Calculations on ZnSc2O4 spinel with py-sc-fermi, on r²SCAN's energies with HSE06's band edges (remark: or less) yield a log10 valence-band hole density (cm⁻³, T = 700 K) of 8.2.
With py-sc-fermi, on r²SCAN's energies with HSE06's band edges, we obtain for Zn2Al2S5 in P2_1 (put: acceptor, on: cation, density: 19, kelvin: 700, level: hse06-edges, depth: 2.2) (remark: or less, with a chosen level of 2.2 eV) a log10 valence-band hole density (cm⁻³, T = 700 K) of 7.5.
With py-sc-fermi, on r²SCAN's energies with HSE06's band edges, we obtain for bixbyite In2O3 in Ia-3 (put: acceptor, on: cation, density: 19, kelvin: 700, level: hse06-edges) a log10 valence-band hole density (cm⁻³, T = 700 K) of 11.8 and a Fermi energy EF above the valence band maximum at 700 K of 1.38 eV.
With py-sc-fermi, on r²SCAN's energies with HSE06's band edges, we obtain for zinc-blende CdTe in F-43m (put: acceptor, on: cation, density: 19, kelvin: 700, level: hse06-edges) a log10 valence-band hole density (cm⁻³, T = 700 K) of 16.9 and a Fermi energy EF above the valence band maximum at 700 K of 0.47 eV.
Calculations on CdSc2O4 in Pnma (put: acceptor, on: cation, density: 19, kelvin: 700, level: hse06-edges) with py-sc-fermi, on r²SCAN's energies with HSE06's band edges (remark: or less) yield a log10 valence-band hole density (cm⁻³, T = 700 K) of 9.1.
Calculations on Pb2Lu2O7 in Fd-3m with py-sc-fermi, on r²SCAN's energies with HSE06's band edges (remark: perhaps far too low) yield a log10 valence-band hole density (cm⁻³, T = 700 K) of 10.6.